Simulation summary

Formula & Theory & Remark & 0 K thermochemical threshold energy [eV] \\
\hline
gas-phase reaction e + HfHCl → HfH + Cl⁺ + 2e & B2GP-PLYP-D3(BJ)//ωB97X-D3(BJ) & not checked against measurements & 18.10 \\